DFT results

Ca2Pd3Ga [#166] by HSE06 => density of states within about 0.2 eV of the Fermi level 0.348 states/eV per atom, shear modulus (Hill average) 35.33 GPa, Young's modulus (Hill average) 93.37 GPa, elastic constant C11 145.8 GPa, elastic constant C12 49.93 GPa, elastic constant C13 56.54 GPa
RhAl2 [#225] by PBEsol+DMFT => largest lasting moment of a d shell in the paramagnet 0.035 μB, largest instantaneous moment of a d shell 1.061 μB, mass enhancement of the quasiparticles 1.027
Ta3W2CN4 [#156] by PBEsol => bulk modulus 376 GPa
In2GaP2As [#107] by HSE06 => calculated band gap 0.0 eV
IrPtRh4Ni2Al8 [#44], -4.5% strain applied along the [001] axis by MACE-MPA-0 (machine-learned potential) => energy relative to the unstrained cell 15.79 meV/atom, uniaxial stress, positive in tension -7.201 GPa
Ba2TaO4 [#139], +1.6% strain applied along the [001] axis by r2SCAN+rVV10 => volume 16 Å³ per atom
Pb2CdSnTe4 [#139] by MS-B86bl (remark: doubtful: it includes the strain energy of another functional's geometry) => energy of formation -0.3 eV per atom
La2AsSb [#227] by OFR2 (remark: doubtful: it includes the strain energy of another functional's geometry) => energy relative to the R-3m order 0.183 meV/atom
Tl2HgSnS4 [#5] by LDA => mean electron mass 0.43 electron masses
K5PdAgO2 [#123] by GAM => energy of formation -0.6 eV per atom
CoTi2Cu2 [#164] by v2-sregTM => calculated band gap 0.0 eV
InSH [#6] by HSE06+D3(BJ) => calculated smallest direct gap 2.639 eV
Nb4Mo2Si3Ge [Cm] by HSE06 (remark: doubtful: it includes the strain energy of another functional's geometry) => energy relative to the Amm2 order 1.415 meV/atom
PdNiSi [#129] by r2SCAN => density 8.510 g/cm³, mean distance to the nearest neighbour 2.319 Å, lattice constant a 3.533 Å, lattice constant c 6.042 Å, mean distance from the Si site to its 9 nearest neighbours 2.441 Å
V6MoFe [#200] by PBEsol => volume 13 Å³ per atom
UNi4Al [F-43m] by PBEsol => volume 13 Å³ per atom